First-principles data

Calculations on Ag₂CuAu₃I₈ (C2) with DFT (PBEsol) yield a volume of 32.3 A^3/atom.
With MS-PBEl, we obtain for Sr2Cu2ZnO2S2 (I4/mmm) (remark: doubtful: it includes the strain energy of another functional's geometry) a formation energy per atom of -1.38 eV per atom.
Calculations on Sr₂Ca₃Pd₂ (P1̄) with SOGGA11 yield a density of electronic states g(E) within roughly 0.4 eV on either side of the Fermi level of 0.588 states/eV per atom.
With DFT (r2SCAN), we obtain for Fr₄ClBr₃ (Pm3̄m) an a of 7.404 Å.
With DFT (r2SCAN), we obtain for the (100) surface plane of Sr₂Pd₂Ag (P4/mbm) (18.5 Å thick film) a density of electronic states g(E) within roughly 0.2 eV on either side of the Fermi level of 0.423 states/eV per atom.
With DFT (r2SCAN), we obtain for a neutral platinum-on-zinc antisite in HfRhPtZn (I4̄m2) (supercell size: 32 atoms) a mean outward NN displacement Δr around the defect of 0.011 Å and a max. displacement of host atoms of 0.102 Å.
Calculations on gamma′-Fe₃NiN with TM yield a density of electronic states g(E) within roughly 0.4 eV on either side of the Fermi level of 0.894 states/eV per atom, an electron spin polarization in an energy window around EF of -57.93 % and a maximum spin magnetic moment on a single atom of 2.442 Bohr magnetons.
Calculations on substitutional silver on the magnesium site in Mg₂Sc₂Au₃Zn (P4̄m2) (1 out of 8) with DFT (PBEsol) yield a density of electronic states g(E) within roughly 0.4 eV on either side of the Fermi level of 0.501 states/eV per atom.